DFT results

| formula | space group | system | theory | remark | surface energy [J/m²] | lab value |
|---|---|---|---|---|---|---|
| In | Im-3m | (111) surface, 5.5 Å film | PET-OMAD-S (machine-learned potential) | - | 0.5 | In (I4/mmm): mean surface energy 0.6 J/m² |
| Mg2SiO4 | Pbam | (010) surface, 4.4 Å film | rigid-ion Morse (force field) | - | 1.8 | - |
| Cu2Al3 | P-3m1 | (10-10) surface, 14.4 Å film | EAM (force field) | - | 1.3 | - |
| trigonal Co<sub>2</sub>Pd | P-3m1, no. 164 | (10-10) surface, 9.1 Å film | MEAM (force field) | - | 2.0 | - |
| orthorhombic CoFe<sub>2</sub> | Fmmm, no. 69 | (010) surface, 10.1 Å film | PW91 | doubtful: it includes the strain energy of another functional's geometry | 2.3 | - |
| MnP-type PdGe | Pnma | (010) surface, 5.4 Å film | DFT (PBEsol) | - | 1.3 | - |
| Ga3Al2P3As2 | Imm2 | (100) surface, 7.8 Å film | SevenNet-l3i5 (machine-learned potential) | - | 0.7 | - |
| cubic SrF<sub>2</sub> | - | (110) surface, 8.2 Å film | r2SCAN meta-GGA | - | 0.6 | SrF2 (fluorite, Fm-3m): surface energy 0.42 J/m² (controlled cleavage) |